Computed values

alpha-alumina, C$_{\mathrm{O}}$-Y$_{\mathrm{Al}}$, charge -1, spin 1/2, about C1 symmetry, nucleus: Al with 5 O at 1.88 to 2.07 Å and 1 C at 1.89 Å, 1.89 Å from the atom with the most spin by r2SCAN on HSE06 geometries -> ²⁷Al quadrupolar coupling constant -16.4 MHz, N↑ − N↓ in the atom's Voronoi cell 0.006 electrons
wurtzite aluminum nitride, C$_{\mathrm{N}}$-Mg$_{\mathrm{Al}}$, charge +1, spin 1/2, about C1 symmetry, nucleus: Al with 4 N at 1.87 to 1.99 Å, 3.0 Å from the atom with the most spin by DD-PBE0 on HSE06 geometries (remark: this charge is never the stable one) -> ²⁷Al quadrupolar coupling constant 9.21 MHz, N↑ − N↓ in the atom's Voronoi cell 0.011 electrons